{"formula": "trigonal In6N4PAs", "sg": "P3m1", "case": "O at the N position (site 3 of 4), 1/12 substitution", "xc": "r²SCAN", "substitution energy [eV]": -2.43}